Computed values

We ran DFT (r2SCAN) on V_{Sr}^{×} in Sr2Zn3Ga5 intermetallic in P-4m2 (30-atom cell, from the pure elements) and found that its formation energy is 3.32 eV. We ran DFT (r2SCAN) on Ge_{Ti}^{×} (14-fold site) in GeSi2Ti5 in Fmmm (32-atom cell, from the pure elements) and found that its formation energy is 1.97 eV. We ran rev-vdW-DF2 on Au_{Ge} (site 1 of 2) in gamma-germanium monoselenide in P63mc (1 in 16) and found that its substitution energy is 0.71 eV. When Pd_{Ge}^{×} in PtPd4InGe (platinum palladium indium germanide) in P4/mmm (28-atom cell) is calculated with hybrid DFT (HSE06), the density of states within about 0.4 eV of the Fermi level is 0.438 states/eV per atom. When Zn_{Al} in β-nickel monoaluminide (12.5% Zn) is calculated with DFT (LDA), the density of states within about 0.4 eV of the Fermi level is 0.479 states/eV per atom. We ran HSEsol on V_{Te}^{×} in a sheet of InSiTe3 (30-atom cell) (remark: doubtful) and found that its electron affinity is 4.20 eV. When Al_{Ni}^{×} in MgRuNiAl intermetallic in F-43m (32-atom cell) is calculated with SCAN, the density of states within about 0.4 eV of the Fermi level is 0.313 states/eV per atom. We ran DFT (PBEsol) on Cd substituting for Al in In3Al2P5 in C2/m (1 in 6) and found that its substitution energy is 1.05 eV. We ran HISS on PrAlO3 in R-3c and found that its calculated band gap is 5.99 eV. We ran DFT (r2SCAN) on Cd substituting for Cu (next to 4 Cu, 2 Fe and 8 Hf) in Hf4FeCu3 in Pmmm (1 in 12) (remark: doubtful: the cells may differ in a second way, such as a distortion that only some of them made, so their differences needn't come from the stated change) and found that its density of states within about 0.4 eV of the Fermi level is 0.711 states/eV per atom. We ran HSE12s on a (001)-oriented surface of Ti3MoRh intermetallic in Cmcm (6.6 Å film) and found that its calculated band gap is 0.00 eV. We ran PET-OMat-S (machine-learned potential) on Sc3Ga intermetallic in P63/mmc and found that its formation energy is -0.33 eV/atom. When Cu_{Fe} in L12 Fe3Ge (1 in 24) is calculated with DFT (PBEsol), the density of states within about 0.4 eV of the Fermi level is 0.922 states/eV per atom, the spin polarisation near the Fermi level is -51.63 %, the net spin moment of the cell is 46.99 μB and the largest spin moment on one atom is 2.130 μB. When Ba2Ag intermetallic in P-3m1 is calculated with TM, the density of states within about 0.2 eV of the Fermi level is 1.158 states/eV per atom. We ran PET-OMat-S (machine-learned potential) on PtPd2In intermetallic in P4/mmm and found that its bulk modulus is 156 GPa. When Br_{Se} in tin(II) selenide in I4/mmm (1 in 18) is calculated with DFT (r2SCAN), the lattice constant a is 4.259 Å, the lattice constant c is 13.00 Å, the mean distance from the doped site to its 5 nearest neighbours is 3.141 Å and the change in volume per atom is -0.863 %. When PbSSeTa in C2/m is calculated with DFT (PBEsol), the density of states within about 0.4 eV of the Fermi level is 0.362 states/eV per atom and the energy of mixing from TaPbSe2 and TaPbS2 in the P63/mmc structure is 4.782 meV/atom. We ran DFT (r2SCAN) on Sr6Ga9Al13Zn2 intermetallic in P1 (close pair) and found that its shortest distance between the two Zn atoms is 2.599 Å. When a (010)-oriented surface of FeBi2SnO6 (iron bismuth tin oxide) in P21/c (9.0 Å film) is calculated with PBEsol+U, the net magnetic moment is 0.40 μB/atom. When BeHgZn2S4 (beryllium mercury zinc sulfide) in R3m is calculated with DFT (PBEsol), the calculated smallest direct gap is 0.985 eV. We ran HSE06+D3(BJ) on Te_{I} (site 1 of 2) in H2I3 in Fdd2 (1 in 18) (remark: doubtful: it includes the strain energy of another functional's geometry) and found that its substitution energy is -0.20 eV. When V_{P}^{×} (site 4 of 4) in In7GaP8 (indium gallium phosphide) in Fmm2 (32-atom cell, from the pure elements) is calculated with AM05 (remark: doubtful: it includes the strain energy of another functional's geometry), the formation energy is 2.55 eV. When Hg_{Al} (site 4 of 4) in Ag5Cu2Al7 intermetallic in P-6m2 (14.3% Hg) is calculated with DFT (r2SCAN), the lattice constant a is 2.916 Å, the lattice constant c is 30.47 Å, the mean distance from the doped site to its 12 nearest neighbours is 2.862 Å and the change in volume per atom is 2.974 %. We ran SevenNet-l3i5 (machine-learned potential) on a (100)-oriented surface of YGe (yttrium germanide) in Pnma (7.9 Å film) and found that its surface energy is 1.15 J/m2. When a (010)-oriented surface of MnFe4Ni intermetallic in Amm2 (5.7 Å film) is calculated with DFT (r2SCAN) (remark: doubtful), the work function is 3.94 eV. When C2N2Ti3V in Cm is calculated with MACE-MPA-0 (machine-learned potential), the shear modulus (Hill average) is 185.0 GPa, the Young's modulus (Hill average) is 454.4 GPa, the Poisson's ratio (Hill average) is 0.228, the longitudinal speed of sound in a polycrystal is 9.898 km/s, the transverse speed of sound in a polycrystal is 5.876 km/s and the elastic Debye temperature is 913.1 K. We ran DFT (r2SCAN) on In7PbO12 (indium lead oxide) in P-1 (far pair) and found that its shortest distance between the two Pb atoms is 5.131 Å. When V_{O}^{×} in Ba2CuF2O2 in I4/mmm (35-atom cell) is calculated with DFT (r2SCAN), the mean outward shift of the defect site's first shell of neighbours is -0.036 Å and the largest shift of a host atom is 0.186 Å. When HfZrAu10Ag4 in Cmmm is calculated with DFT (r2SCAN) (remark: doubtful: it includes the strain energy of another functional's geometry), the energy of mixing from ZrAu5Ag2 and HfAu5Ag2 in the I4/mmm structure is 0.107 meV/atom. When a 2D sheet of BiFSe2Sr in P4/nmm (1 layer) is calculated with rVV10, the formation energy is -1.76 eV/atom. When a neutral N vacancy in Zr3InN2 in P63/mmc (36-atom cell, from the pure elements) is calculated with DFT (r2SCAN), the formation energy is 3.80 eV. When Sr2Ca3Pd2 intermetallic in P-1 is calculated with PET-MAD-S 1.6 (machine-learned potential), the volume is 32.8 Å³/atom.